First-principles data

| crystal | space group | functional | result |
|---|---|---|---|
| Ga7Ge9Te8 | R3m, #160 | optB86b-vdW | crystal density 5.30 g/cm³; decomposition energy (negative if stable) 30 meV atom⁻¹; DOS(EF) 0.13 per eV per atom |
| CuAl3P2Se2 | P-4m2, #115 | r2SCAN | formation energy -0.74 eV/atom |
| Nb4O9(O2) | P1, #1 | r2SCAN | bulk modulus B0 137 GPa |
| BaTi30Tc28 | P4/mmm, #123 | r2SCAN | magnetic moment 0.01 μB per atom |